First-principles data

Crystal & Space group & Case & Functional & Remark & Result \\
\hline
Zr$_4$N$_3$ & P$\bar{1}$, no. 2 & oxygen substitutional on nitrogen (O$_{N}$) (site 1 of 2), 1 of 12 replaced & r2SCAN+D3(BJ)-ATM & - & DOS within ~0.4 eV of E$_F$ 0.381 states/eV per atom \\
MnRhP & P31m, no. 157 & ruthenium substitutional on rhodium (Ru$_{Rh}$), 1 of 9 replaced & PBEsol & - & DOS within ~0.4 eV of E$_F$ 0.574 states/eV per atom; spin polarisation near the Fermi level -41.02 %; total magnetization of the cell 28.32 μB; max. atomic spin moment m$_s$ 3.192 μB \\
YAl$_4$Sn & F$\bar{4}$3m, no. 216 & neutral tin vacancy defect (Vac$_{Sn}$), supercell of 48 atoms & MVS & - & DOS within ~0.4 eV of E$_F$ 0.524 states/eV per atom \\
Pd$_2$AgSe$_4$ & I4$_1$/amd, no. 141 & gold substitutional on silver (Au$_{Ag}$), 1 of 4 replaced & LDA & - & DOS within ~0.4 eV of E$_F$ 0.469 states/eV per atom \\
Au$_2$Zn$_2$Al & P2/c, no. 13 & - & PBEsol+D3(BJ) & - & DOS within ~0.4 eV of E$_F$ 0.282 states/eV per atom \\
TiRuSi & Pnma, no. 62 & neutral titanium vacancy defect (Vac$_{Ti}$), supercell of 24 atoms & r2SCAN & doubtful: the average over energy may be far from the value at the Fermi level itself, and can even change the other way & DOS within ~0.4 eV of E$_F$ 0.564 states/eV per atom \\
Hf$_5$Si$_3$ & P6$_3$/mcm, no. 193 & iron substitutional on silicon (Fe$_{Si}$), 8.33% Fe doping & HSE06 & - & DOS within ~0.4 eV of E$_F$ 0.370 states/eV per atom; spin polarisation near the Fermi level -2.00 %; total magnetization of the cell 2.844 μB; max. atomic spin moment m$_s$ 2.977 μB \\
Ag3Cu2Al5 & Cm & Si substituting for Al (next to 1 Ag, 6 Al and 5 Cu), 1 in 15 & PBEsol & - & DOS within ~0.4 eV of E$_F$ 0.268 states/eV per atom \\